{"formula": "initially clean TiN(100) surface with F added to a coverage of 1.4 × 10¹⁴ cm⁻²", "case": "recoil ejection of TiF from the surface, COM kick to TiF along the outward normal, 5 Ti-N bonds to slab, group's Ti at depth 1.83 Å from topmost atom, A_cell = 0.71 nm², T = 0 K", "xc": "PBEsol on r2SCAN geometries", "remark": "not checked against measurements", "frozen-fragment dissociation energy for loss of neutral TiF [eV]": 9.27}
{"formula": "the reaction SiH2I2* → SiHI2* + H* on Co/Si-terminated CoSi(100) precovered with 8.5 Cl per nm²", "case": "1.17 nm² cell", "xc": "rev-vdW-DF2", "remark": "the layer rearranges into a higher form than its reference, and a lower one may exist", "r(Si···H) of the scissile bond in the transition structure [angstrom]": 2.31, "TS imaginary mode frequency with a frozen slab (absolute value) [cm^-1]": 428, "transition-state net Bader charge of the adsorbate [e]": -0.04, "zero-point energy correction to the forward activation energy [eV]": -0.07}
{"formula": "w-AlN", "case": "osmium-on-aluminum substitution (OsAl), charge +3, spin 1, about C3v symmetry, nucleus: Al with 4 N at 1.84 to 2.03 Å, 3.1 Å from the atom with the most spin, mean of 3 alike", "xc": "hybrid DFT (HSE06)", "remark": "the isotropic part lacks core polarization", "smallest-magnitude principal value of the ²⁷Al hyperfine tensor [MHz]": 6.88, "intermediate-magnitude principal component of A(²⁷Al) [MHz]": 7.21, "largest-magnitude principal component of A(²⁷Al) [MHz]": 12.3}
{"formula": "substitutional Zr on the Ti site in amorphous Ti₄₇N₃₃O₂₀", "case": "avg. over sites", "xc": "PBEsol on r2SCAN geometries", "remark": "not checked against measurements; a learned potential made the glass; sites were chosen for an easy hop of the host's atom", "solute–vacancy binding energy for an adjacent Ti vacancy (positive = attraction) [eV]": 0.23, "barrier to jump into a neighbouring Ti vacancy [eV]": 0.90, "vacancy-mechanism activation energy referenced to Ti self-diffusion, ΔEm − Eb with Eb positive for attraction [eV]": -0.37}
{"formula": "P42/nmc tetragonal Hf₀.₇₅Zr₀.₂₅O₂, Al on 12.5% of cation sites, compensating O vacancies on 3.12% of O sites", "case": "zero stress, one Hf₂₁Zr₇Al₄O₆₂ special quasirandom structure (SQS)", "xc": "r2SCAN+rVV10", "remark": "this method missed its lab check; the tetragonal cell is distorted, and is tetragonal only on average", "energy referenced to the polar Pca21 structure [meV per formula unit]": -42.2}
{"formula": "isolated Pd adatom on Ru(101̄0)", "xc": "transition-state theory on PBEsol", "remark": "the same calculation in r2SCAN+rVV10 missed its lab check on barriers", "per-path rate constant for hopping in the direction with the second-lowest barrier at 25 °C [s⁻¹]": 5.7e-09, "per-path rate constant for hopping in the direction with the second-lowest barrier at 100 °C [s⁻¹]": 7.7e-05, "per-path rate constant for hopping in the direction with the second-lowest barrier at 250 °C [s⁻¹]": 4.0, "per-path rate constant for hopping in the direction with the second-lowest barrier at 400 °C [s⁻¹]": 1600}
{"formula": "α-quartz SiO₂", "sg": "P3₂21", "case": "complex of a carbon-on-silicon substitution and the lithium interstitial (C_Si–Liᵢ), charge 0, spin 1/2, about C1 symmetry, nucleus: Si with 4 O at 1.61 to 1.62 Å, 2.92 Å from the atom with the most spin", "xc": "hybrid DFT (HSE06)", "Voronoi spin population of the atom [electrons]": 0.014, "local s-channel spin population (PAW-sphere projection) [electrons]": 0.001, "site-projected net spin of p character (PAW sphere) [electrons]": 0.004, "Nd↑ − Nd↓ in the atom's PAW sphere [electrons]": 0.005}
{"formula": "amorphous Ga-Zn oxide (Ga:Zn = 2:1)", "case": "O atom (bonded to 2 Ga and 2 Zn at 1.85 to 2.24 Å), defect-free, quenched sample 5", "xc": "r2SCAN with semicore states", "remark": "such values missed their lab check; a learned potential made the glass", "¹⁷O QCC (C_Q) [MHz]": 2.70}
{"formula": "Al₂O₃ on InGa₃Zn₂O₈ (both amorphous)", "case": "O atom (bonded to 3 Al at 1.80 to 2.06 Å; 5.1 Å from the defect's centre; 3.2 Å into the amorphous Al2O3 from the interface) at an O vacancy (charge 0; 1.2 Å into the amorphous Al2O3 from the interface) in a stack", "xc": "PBEsol ΔSCF on HSE06 geometries", "remark": "atoms' shifts narrowly missed their lab check; one small model of the interface; includes a wider rearrangement of the stack; atoms move off their sites", "O 1s binding energy shift relative to the average inside the defect-free amorphous Al₂O₃ [eV]": -0.01, "initial-state term of the O 1s XPS chemical shift, measured from the mean peak position within the amorphous Al₂O₃ layer of the model without the defect [eV]": 0.31, "O 1s binding energy shift arising from final-state effects, relative to the average line inside the amorphous Al₂O₃ in the absence of the defect [eV]": -0.32}
{"formula": "MgCl₂(101̄4) slab", "case": "ligand transfer Cl* + Si(CH3)3(NMe2) → NMe2* + SiCl(CH3)3, which hands NMe2 to a top Mg atom (originally bonded to 5 Cl), 1.56 nm² supercell", "xc": "RPBE//r2SCAN+rVV10", "remark": "not checked against measurements; includes a rearrangement after desorption", "product desorption energy [eV]": -1.49}
{"formula": "transition state for the gas-phase ligand-exchange reaction VCl₄ + SiH(CH₃)₃ → VHCl₃ + SiCl(CH₃)₃", "case": "on the doublet potential energy surface", "xc": "ωB97X-D3(BJ)", "imaginary frequency magnitude [cm^-1]": 198, "V–Si distance for the extra bond between the two reactants [angstrom]": 2.97, "Mayer bond order of the extra vanadium–silicon bond connecting the two reactant fragments": 0.23, "total Hirshfeld charge of the reactant 1 fragment [e]": -0.18, "net spin population on the first reactant fragment": 1.03}
{"formula": "solid Fe(C7H7O2)2 (C7H7O2 has SMILES COC([O-])=C1C=CC=C1)", "case": "molecular crystal in the C2/c structure, primitive cell of 4 formula units", "xc": "rev-vdW-DF2", "average length of the Fe–C bonds [angstrom]": 2.037, "minimum intermolecular O–H distance [angstrom]": 2.29, "intermolecular d_min(C···C) [angstrom]": 3.34, "minimum intermolecular C–H distance [angstrom]": 2.77, "minimum intermolecular Fe–O distance [angstrom]": 4.37}